First-principles data

| compound | case | functional | remark | minimum C–W separation [angstrom] | Bader partial charge on the C solute [e] | normal expansion relative to the clean grain boundary [angstrom] |
|---|---|---|---|---|---|---|
| C-decorated Σ5 (310)[001] symmetric tilt grain boundary in bcc W | interstitial segregant, 6.3 atoms/nm² of boundary | r²SCAN | the solute changed the boundary's structure | 2.27 | -1.56 | 0.10 |